DFT results

Compound  Symmetry  Functional  Remark  Result
BaSrPbRuO6  F-43m  OFR2  not the ground state  calculated E$_{gap}$ 0.00 eV
Ge$_{3}$SnSe$_{2}$Te$_{2}$  P4mm, no. 99  PET-OMat-S (machine-learned potential)  -  E$_{f}$ -0.20 eV per atom